Simulation summary

Compound  Symmetry  System  Theory  Remark  CBM effective mass [mₑ]  observed
ZnSiN2  P3m1  -  PBEsol  -  0.23  -
sinoite (Si2N2O)  -  +2.4% (010) biaxial strain  mBJ  -  0.47  -
TaNb2AsO10  P-4  -  PBEsol  -  0.60  -
InGa7Te3Se5  P3m1  [11-20]–[0001] shear strain: +1.12%  PBE+D3(BJ)  doubtful: the gap is so narrow that the bands may be inverted  0.07  -
MgScTe2I  I-4m2  -  LDA  -  0.46  -
InGaAs2  Pmn21  -  LAK  -  0.05  -
In2Ga2P3As  R3m  -  rSCAN  -  0.08  -
SnGeSi8C10  Pm  [001]–[010] shear strain: +5.4%  PBEsol  -  0.32  -
KLaTi2O6  P4/mmm  [100]–[001] shear strain: +3.6%  LDA  -  0.54  -
alpha-quartz GeO2  P3221  +3% biaxial strain in the (0001) plane, other dimensions held  PBEsol  -  0.42  -
GeSi4C5  P3m1  under biaxial strain of +1% in the (0001) plane, other dimensions fixed  GFN1-xTB (tight binding)  -  0.54  -
B4N3P  Cm  +1.5% (001) biaxial strain  GFN1-xTB (tight binding)  -  2.07  -
In2GeSiO7  Cm  +1.5% uniaxial strain along [100]  PBEsol  -  0.29  -
cubic K2TeCl6  Fm-3m  at 4 GPa  PBE  -  0.45  -
GeSi2  P-3m1  -2% biaxial strain in the (0001) plane  PBEsol  doubtful: the gap is so narrow that the bands may be inverted  0.28  -
Sc2Ge2Se5  P-3m1  -  LDA  -  0.23  -
InGa5Al2N8  I-4m2  -0.5% biaxial strain in the (001) plane  GLLB-SC  -  0.21  -
Li2Al2SiGe3O12  P1  +1.6% uniaxial strain along [100]  PBE  -  0.44  -
In3Ga5Se8  -  2D sheet  r2SCAN+D3(BJ)  -  0.19  -
WMoS2Se2  P3m1  -2.4% (0001) biaxial strain  PBE+D3(BJ)  -  0.66  -
IrHf2NbO8  Cmm2  -  LDA  doubtful  0.62  -
GeSn3O8  C2/m  -  PBEsol  -  0.18  -
ScAlO3  R3c  -  PBEsol  doubtful  2.74  -
3C-SiC  -  -1.5% (111) biaxial strain  PBE+D3  -  0.29  unstrained SiC (zincblende, F-43m): electron mass 0.31 m_e